Relaxed structures from a DFT study of Ge on Al's site next to S on N's site in AlN (P63mc)

They can include metastable forms, forms that only their symmetry keeps from distorting, and reference structures, such as a clean host or a free molecule. Many lattices were held, and may come from another functional. Learned potentials proposed many of the starting structures, and made any amorphous part.

A supercell with the defect (79 Al, 1 Ge, 79 N and 1 S atoms, charge -2), relaxed in r2SCAN:
160
Lattice="-12.4285 0 0 6.2142 -5.3817 9.9579 -1.5536 13.4542 0" pbc="T T T"
Al -9.318 1.778 0.009
Al -4.68 4.477 0.004
Al -1.576 4.468 0.01
Al -6.211 7.188 0.027
Al -3.108 7.172 0.012
Al -10.873 9.874 0.012
Al -4.667 9.89 0.028
Al -1.556 9.861 -0.001
Al -12.428 12.56 0.003
Al -7.736 4.458 0.06
Al -7.756 9.912 0.064
N -6.594 1.974 1.619
N -6.132 12.124 1.656
N -1.504 -0.967 1.893
N -10.872 -0.909 1.909
N -7.792 -0.906 1.864
S -3.283 1.644 1.905
N -9.394 1.787 1.9
N -0.013 1.763 1.903
N -10.894 4.468 1.881
N -7.769 4.512 1.95
N -4.698 4.52 1.904
N -1.577 4.472 1.915
N -3.1 7.144 1.909
N -9.336 7.176 1.888
N -6.224 7.201 1.916
N 0.007 7.162 1.874
N -4.601 9.785 1.916
N -1.537 9.832 1.901
N -10.885 9.866 1.909
N -7.8 9.873 1.947
Al -10.879 0.886 2.499
Al -7.834 0.885 2.456
Al -9.318 3.589 2.478
Al -0.011 3.57 2.481
Al -10.871 6.261 2.455
Al -7.778 6.292 2.487
Al -4.691 6.301 2.495
Al -1.537 6.274 2.468
Al -3.082 8.929 2.492
Al 0.016 8.947 2.469
Al -9.324 8.971 2.478
Al -6.224 9.007 2.486
Al -4.648 11.6 2.469
Al -1.523 11.609 2.487
Al -10.856 11.654 2.484
Al -7.691 11.788 2.498
Al -1.393 0.742 2.595
Al -6.203 3.518 2.585
Al -3.169 3.748 2.607
Ge -5.307 1.07 2.876
N -9.306 -1.778 4.391
N -6.201 -1.792 4.42
N -3.097 -1.798 4.384
N 0.005 -1.789 4.387
N -7.767 0.932 4.391
N -1.512 0.891 4.447
N 1.559 0.908 4.394
N -9.33 3.6 4.391
N -0.006 3.579 4.385
N -7.784 6.318 4.388
N -4.661 6.294 4.392
N -1.546 6.276 4.366
N 1.55 6.271 4.362
N -9.338 8.978 4.388
N -6.212 8.976 4.39
N -3.096 8.962 4.386
N 0.006 8.972 4.378
N -3.105 3.621 4.465
N -6.254 3.713 4.507
Al -9.333 7.187 4.947
Al 0.005 7.169 4.941
Al -7.732 -0.862 4.972
Al -1.567 -0.91 5.011
Al 1.563 -0.884 4.961
Al -9.305 1.811 4.988
Al 0.029 1.802 5.023
Al -6.15 1.871 5.019
Al -7.805 4.539 5.013
Al -4.679 4.517 5.046
Al -1.535 4.498 5.002
Al 1.548 4.479 4.964
Al -6.222 7.186 4.975
Al -3.104 7.17 4.956
Al -7.77 9.875 4.955
Al -4.66 9.867 4.962
Al -1.555 9.868 4.952
Al 1.557 9.882 4.962
Al -4.646 -0.932 5.078
Al -3.035 1.829 5.132
N -4.557 0.872 5.209
N -0.017 -3.581 6.837
N 1.555 -0.88 6.849
N -9.322 7.17 6.834
N -3.109 7.16 6.836
N 0.004 7.16 6.825
N -6.223 -3.606 6.862
N -3.108 -3.601 6.855
N 3.1 -3.582 6.881
N -7.757 -0.885 6.878
N -1.56 -0.894 6.893
N 0.029 1.8 6.911
N 3.101 1.799 6.891
N -7.8 4.515 6.915
N -4.648 4.498 6.933
N -1.528 4.501 6.881
N 1.548 4.472 6.857
N -6.217 7.178 6.878
N -4.657 -1.031 7.002
N -6.281 1.854 6.958
N -2.97 1.874 7.026
Al -4.631 0.89 7.232
Al 0.004 -1.78 7.435
Al 3.108 -1.759 7.42
Al -1.557 6.283 7.441
Al 1.566 6.266 7.418
Al -3.126 8.948 7.41
Al -0.034 8.946 7.382
Al 3.121 8.945 7.407
Al -6.229 -1.825 7.498
Al -3.089 -1.828 7.519
Al -7.768 0.911 7.488
Al -1.51 0.894 7.54
Al 1.567 0.902 7.486
Al -6.231 3.614 7.493
Al -3.073 3.632 7.541
Al 0.003 3.597 7.496
Al 3.097 3.592 7.485
Al -7.776 6.294 7.475
Al -4.662 6.291 7.478
Al -6.216 8.975 7.459
N -1.607 -4.522 9.271
N 1.494 -4.525 9.251
N 4.668 -4.51 9.301
N 0.014 -1.773 9.299
N 3.09 -1.786 9.319
N -4.649 0.888 9.31
N -1.586 6.276 9.301
N 1.603 6.264 9.277
N -4.675 -4.485 9.363
N -6.246 -1.817 9.401
N -3.077 -1.813 9.409
N -1.525 0.877 9.423
N 1.556 0.897 9.382
N 4.648 0.879 9.39
N -6.214 3.601 9.392
N -3.093 3.617 9.424
N -0.002 3.603 9.391
N 3.101 3.583 9.381
N -7.762 6.282 9.373
N -4.674 6.282 9.368
Al 3.064 -3.623 9.625
Al -0.063 -3.591 9.821
Al -4.658 -0.892 9.912
Al -6.189 1.777 9.903
Al -3.113 1.787 9.923
Al 0.009 7.118 9.889
Al -3.107 7.173 9.932
Al 3.101 7.161 9.943
Al -6.232 -3.607 9.956
